Computed values

Compound & System & Theory & Remark & Result \\
\hline
amorphous Ga-Zn oxide (Ga:Zn = 1:5) & Zn atom (neighbours O at 1.89, 1.94 and 2.03 Å; nearest metal Zn at 2.83 Å; 1.94 Å from the defect) at an O vacancy (charge +1; the missing O was bonded to 1 Ga and 2 Zn; nearest metals Ga at 1.8 Å, Zn at 1.9 Å, Zn at 2.0 Å, Zn at 3.2 Å and Ga at 3.2 Å) & r2SCAN meta-GGA & not checked against measurements; a learned potential made the glass; the isotropic part lacks core polarization; this form is never the stable one in HSE06 & isotropic ⁶⁷Zn hyperfine coupling constant 120 MHz; ⁶⁷Zn HFC tensor principal value of least magnitude 112 MHz; ⁶⁷Zn hyperfine tensor eigenvalue of second-largest magnitude 114 MHz; ⁶⁷Zn HFC tensor principal value of greatest magnitude 133 MHz \\
amorphous Ga-Zn oxide (Ga:Zn = 1:2) & Zn atom (neighbours O at 1.94, 1.95, 1.98 and 2.17 Å; nearest metal Ga at 3.01 Å; 5.29 Å from the defect) at an O vacancy holding one H (charge 0; as H on metal; the missing O was bonded to 2 Ga and 1 Zn; nearest metals Zn at 1.9 Å, Ga at 2.0 Å, Ga at 2.0 Å, Zn at 2.5 Å and Ga at 3.3 Å) & LAK on r²SCAN geometries & not checked against measurements; a learned potential made the glass; it may ionize in a larger cell; the isotropic part lacks core polarization; this form is never the stable one in HSE06 & isotropic ⁶⁷Zn hyperfine coupling constant 28.7 MHz; ⁶⁷Zn HFC tensor principal value of least magnitude 27.5 MHz; ⁶⁷Zn hyperfine tensor eigenvalue of second-largest magnitude 28.3 MHz; ⁶⁷Zn HFC tensor principal value of greatest magnitude 30.2 MHz \\
amorphous InGaZnO4 of low density (5.53 g/cm³) & Zn atom (neighbours O at 1.89, 1.95, 2.07 and 2.30 Å; H at 1.79 Å; nearest metal Ga at 2.79 Å; 1.79 Å from the defect) at interstitial H (charge 0; as H on metal; nearest metals Zn at 1.8 Å, In at 2.4 Å, Zn at 2.5 Å, In at 2.9 Å and Ga at 3.2 Å) & r2SCAN meta-GGA & a learned potential made the glass; the isotropic part lacks core polarization; this form is never the stable one in HSE06 & isotropic ⁶⁷Zn hyperfine coupling constant -71.5 MHz; ⁶⁷Zn HFC tensor principal value of least magnitude -59.5 MHz; ⁶⁷Zn hyperfine tensor eigenvalue of second-largest magnitude -67.4 MHz; ⁶⁷Zn HFC tensor principal value of greatest magnitude -87.6 MHz \\
a-GaZnO (Ga:Zn = 1:1) & Zn atom (neighbours O at 1.91, 1.96, 1.99 and 2.17 Å; nearest metal Ga at 2.85 Å; 4.55 Å from the defect) at an O vacancy (charge +1; the missing O was bonded to 2 Ga and 1 Zn; nearest metals Ga at 1.8 Å, Zn at 2.5 Å, Ga at 2.7 Å, Zn at 3.6 Å and Ga at 3.7 Å) & HSE06 on r²SCAN geometries & not checked against measurements; a learned potential made the glass; the isotropic part lacks core polarization; this form is never the stable one in HSE06 & isotropic ⁶⁷Zn hyperfine coupling constant 10.4 MHz; ⁶⁷Zn HFC tensor principal value of least magnitude 9.9 MHz; ⁶⁷Zn hyperfine tensor eigenvalue of second-largest magnitude 10.0 MHz; ⁶⁷Zn HFC tensor principal value of greatest magnitude 11.2 MHz \\
a-InGaZnO (In:Ga:Zn = 1:3:6) & Zn atom (neighbours O at 1.87, 1.91, 1.93 and 2.24 Å; nearest metal Zn at 2.94 Å; 4.67 Å from the defect) at an O vacancy (charge +1; the missing O was bonded to 2 Ga and 2 Zn; nearest metals Ga at 1.8 Å, Zn at 2.2 Å, Zn at 2.4 Å, Ga at 3.0 Å and Zn at 3.1 Å) & HSE06 on r²SCAN geometries & not checked against measurements; a learned potential made the glass; it may ionize in a larger cell; the isotropic part lacks core polarization; this form is never the stable one in HSE06 & isotropic ⁶⁷Zn hyperfine coupling constant 32.0 MHz; ⁶⁷Zn HFC tensor principal value of least magnitude 31.1 MHz; ⁶⁷Zn hyperfine tensor eigenvalue of second-largest magnitude 31.3 MHz; ⁶⁷Zn HFC tensor principal value of greatest magnitude 33.7 MHz \\
a-InGaZnO (In:Ga:Zn = 1:1:2) & Zn atom (neighbours O at 1.87, 1.90 and 1.96 Å; nearest metal In at 2.80 Å; 2.21 Å from the defect) at an O vacancy holding one H (charge 0; as H on metal; the missing O was bonded to 2 Ga and 1 Zn; nearest metals In at 1.9 Å, Zn at 2.2 Å, Ga at 2.7 Å, In at 3.0 Å and Ga at 3.1 Å) & r2SCAN meta-GGA & not checked against measurements; a learned potential made the glass; it may ionize in a larger cell; the isotropic part lacks core polarization; this form is never the stable one in HSE06 & isotropic ⁶⁷Zn hyperfine coupling constant 54.4 MHz; ⁶⁷Zn HFC tensor principal value of least magnitude 48.6 MHz; ⁶⁷Zn hyperfine tensor eigenvalue of second-largest magnitude 50.3 MHz; ⁶⁷Zn HFC tensor principal value of greatest magnitude 64.2 MHz \\
a-InGaZnO (In:Ga:Zn = 5:1:3) & Zn atom (neighbours O at 1.95, 1.96 and 1.97 Å; nearest metal Zn at 2.69 Å; 1.88 Å from the defect) with the most spin in its sphere at an O vacancy (charge +1; the missing O was bonded to 3 In and 1 Zn; nearest metals Zn at 1.9 Å, In at 2.1 Å, In at 2.2 Å, In at 2.8 Å and Zn at 3.0 Å) & LAK on r²SCAN geometries & not checked against measurements; a learned potential made the glass; it may ionize in a larger cell; the isotropic part lacks core polarization; this form is never the stable one in HSE06 & isotropic ⁶⁷Zn hyperfine coupling constant 261 MHz; ⁶⁷Zn HFC tensor principal value of least magnitude 251 MHz; ⁶⁷Zn hyperfine tensor eigenvalue of second-largest magnitude 253 MHz; ⁶⁷Zn HFC tensor principal value of greatest magnitude 279 MHz \\
a-InZnO (In:Zn = 1:3) & metal with the most spin at an O vacancy holding two H (charge +1; with a neutral H atom or a hole on O) & HSE06 on r²SCAN geometries & a learned potential made the glass; the isotropic part lacks core polarization; such forms are almost never the stable ones; some sites aren't minima in HSE06; some sites ionize in HSE06 & isotropic ⁶⁷Zn hyperfine coupling (mean over 4 sites where that is Zn) -37.0 MHz; isotropic ⁶⁷Zn hyperfine coupling (lowest of 4 sites where that is Zn) -74.0 MHz; isotropic ⁶⁷Zn hyperfine coupling (highest of 4 sites where that is Zn) -7.0 MHz; scatter (1σ) of the isotropic ⁶⁷Zn hyperfine coupling (over 4 sites where that is Zn) 35 MHz \\